DFT results

1. Mn3Cr3Ti2O16 [P1]: r2SCAN+U closest Cr–O contact distance 1.83 Å, closest Ti–O contact distance 1.86 Å, closest Mn–O contact distance 1.88 Å
2. Ca2Ru2As2N [C2/m]: r2SCAN closest Ru–N contact distance 1.87 Å, closest Ru–As contact distance 2.44 Å, closest Ca–N contact distance 2.61 Å
3. BaYCuSi3 [Fmmm]: r2SCAN closest Cu–Si contact distance 2.30 Å, minimum Si–Si interatomic distance 2.32 Å, closest Y–Si contact distance 3.12 Å, closest Ba–Cu contact distance 3.27 Å
4. Rb5GeP3 [Pnma]: r2SCAN+rVV10 closest Ge–P contact distance 2.26 Å, closest Rb–P contact distance 3.36 Å, minimum Rb–Rb interatomic distance 3.45 Å
5. LaNiRhGaSb [P4/nmm]: r2SCAN closest Rh–Ga contact distance 2.46 Å, closest Ni–Sb contact distance 2.58 Å, closest La–Ni contact distance 3.24 Å
6. Ti5In [Cmmm]: r2SCAN minimum Ti–Ti interatomic distance 2.83 Å, closest Ti–In contact distance 2.92 Å
7. RbNp2Cl7 [Cmmm]: r2SCAN+rVV10 closest Np–Cl contact distance 2.74 Å, closest Rb–Cl contact distance 3.68 Å
8. Np2PuS6 [Immm]: r2SCAN closest Np–S contact distance 2.80 Å, closest Pu–S contact distance 2.81 Å
9. Ca2Fe2O7 [Imma]: r2SCAN+U closest Fe–O contact distance 1.81 Å, closest Ca–O contact distance 2.19 Å
10. barium borate [Imma]: r2SCAN closest B–O contact distance 1.46 Å, closest Ba–O contact distance 2.73 Å
11. Sr2PaN3 [Fddd]: r2SCAN closest Pa–N contact distance 2.33 Å, closest Sr–N contact distance 2.58 Å
12. ZrNi6Zn5 [P2/m]: r2SCAN closest Ni–Zn contact distance 2.46 Å, closest Zr–Ni contact distance 2.59 Å
13. CaIn [Pm-3m]: r2SCAN closest Ca–In contact distance 3.32 Å
14. C11H9Br3Cu2N2O2 [P-1]: r2SCAN+rVV10 closest H–O contact distance 0.98 Å, closest H–C contact distance 1.08 Å, closest N–C contact distance 1.34 Å, closest C–O contact distance 1.40 Å, closest Cu–O contact distance 1.94 Å, closest Cu–Br contact distance 2.35 Å
15. La5In2Sb [I4/mcm]: r2SCAN minimum In–In interatomic distance 3.19 Å, closest La–In contact distance 3.29 Å, closest La–Sb contact distance 3.37 Å
16. La2YRh4Ge3 [P-4m2]: r2SCAN closest Rh–Ge contact distance 2.48 Å, closest Y–Rh contact distance 2.75 Å, closest La–Rh contact distance 3.22 Å
17. CuMnBr5 [C2/c]: r2SCAN+U+rVV10 closest Cu–Br contact distance 2.38 Å, closest Mn–Br contact distance 2.49 Å
18. (ClF)(Cl2)2 [Cm]: r2SCAN+rVV10 closest Cl–F contact distance 1.68 Å, minimum Cl–Cl interatomic distance 2.00 Å
19. NpZr3N6 [R-3]: r2SCAN closest Np–N contact distance 2.12 Å, closest Zr–N contact distance 2.12 Å
20. PbSnCl4 [P21/c]: r2SCAN+rVV10 closest Sn–Cl contact distance 2.82 Å, closest Pb–Cl contact distance 2.88 Å
21. Ba2Pt4InBi3 [P-4m2]: r2SCAN+rVV10 closest Pt–Bi contact distance 2.76 Å, closest Pt–In contact distance 2.76 Å, closest Ba–Pt contact distance 3.57 Å
22. Zr3C2 [R-3m]: r2SCAN closest Zr–C contact distance 2.26 Å
23. C6H4N2S4 [P21/c]: r2SCAN+rVV10 closest C–H contact distance 1.08 Å, closest C–N contact distance 1.29 Å, closest C–S contact distance 1.73 Å
24. CaCe3P4 [Cmmm]: r2SCAN closest Ce–P contact distance 2.89 Å, closest Ca–P contact distance 2.97 Å